DFT results

r2SCAN meta-GGA gives Ba2GdBiO6 [R-3] a heat of formation of -2.63 eV/atom.
DFT (PBE) predicts that CoNiAl2 [#225] has a total magnetic moment per atom of 0.20 μB/atom.
r2SCAN+U predicts that Mg7Fe3O10 [P4/mmm] has a maximum atomic magnetic moment μ_max of 3.43 μB, a μ0M of 0.00 T and a magnetic energy difference ΔE = E_other − EFM (lowest-energy other order) of -44 meV per magnetic atom.
DFT (PBE) predicts that Zr2GaN [P63/mmc] has a theoretical band gap of 0.00 eV.
HSEsol gives Fr2TlScCl6 [#14] a theoretical smallest direct gap of 4.72 eV, a theoretical band gap with SOC of 4.52 eV, a theoretical density of 4.54 g/cm^3 and a ΔE vs. competing phases of -3 meV atom⁻¹.
r2SCAN+rVV10 gives BaGeTeO6 [P-6c2] a heat of formation of -2.02 eV/atom.
DFT (PBE) gives Sr2LaVO6 [Cmc21] a theoretical smallest direct gap of 2.73 eV.
DFT (PBE) predicts that NiBeB2 [#38] has a theoretical band gap of 0.00 eV.
r2SCAN meta-GGA gives Rh3Pb2S2 [R-3m] a theoretical density of 9.82 g/cm^3, a ΔE vs. competing phases of -57 meV atom⁻¹, an E_coh of 4.45 eV/atom and a density of states at the Fermi energy of 0.50 per eV per atom. As measured, it has a density of 9.74 g/cm³ (rhodplumsite).
r2SCANh gives CaBe4O5 [#5] a theoretical smallest direct gap of 5.96 eV, a theoretical density of 2.84 g/cm^3 and a ΔE vs. competing phases of 79 meV atom⁻¹.
DFT (PBE) predicts that Th3Pd3Bi4 [I-43d] has a volume per atom of 25.9 Å^3/atom.
G0W0 with spin-orbit coupling predicts that CdZn2Se3 [#36] has a theoretical band gap of 2.27 eV.
r2SCAN meta-GGA gives Mn2Fe2Ge [P4/nmm] a theoretical density of 7.39 g/cm^3, a ΔE vs. competing phases of 118 meV atom⁻¹, an E_coh of 3.93 eV/atom and a density of states at the Fermi energy of 0.55 per eV per atom.
HSE06 hybrid DFT predicts that K6BeSi8 [#205] has a theoretical band gap of 2.28 eV.
r2SCAN meta-GGA gives NiAs-type MnSb a total magnetic moment per atom of 1.86 μB/atom. Measurements on it find a saturation moment per atom of 1.75 μB (NiAs type, extrapolated to 0 K).
DFT-LDA predicts that Lu3GaO6 [#36] has a high-frequency dielectric constant of 4.34, a lowest optical phonon frequency at Γ of 75 cm⁻¹ and a highest zone-centre phonon wavenumber with the longitudinal-optical (LO) correction of 698 cm⁻¹.
r2SCAN+rVV10 predicts that LiTl2ScCl6 [#225] has a K0 of 33 GPa.
r2SCAN meta-GGA gives Ba2HfO4 [#139] a total magnetic moment per atom of 0.00 μB/atom.
r2SCAN+rVV10 gives TlPb2ScS4 [#166] a G-modulus of 25.4 GPa and a modulus of elasticity in tension of 65.7 GPa.
r2SCAN meta-GGA predicts that KGaI2 [#123] has a theoretical density of 3.74 g/cm^3, a ΔE vs. competing phases of 110 meV atom⁻¹ and an E_coh of 2.53 eV/atom.
r2SCAN meta-GGA predicts that Ni2SnS2 [#60] has a total magnetic moment per atom of 0.00 μB/atom.
r2SCAN+rVV10 predicts that YbBrF [P4/nmm] has a volume per atom of 19.2 Å^3/atom.
HSE06 hybrid DFT gives Rb2AgLuCl6 [#225] a theoretical smallest direct gap of 5.59 eV, a theoretical density of 3.68 g/cm^3 and a ΔE vs. competing phases of -2 meV atom⁻¹.
r2SCAN meta-GGA gives Na3AlTi2O6 [#12] (remark: the magnetic order is undecided) a maximum atomic magnetic moment μ_max of 0.67 μB, a μ0M of 0.19 T and a magnetic energy difference ΔE = E_other − EFM (lowest-energy other order) of 2 meV per magnetic atom.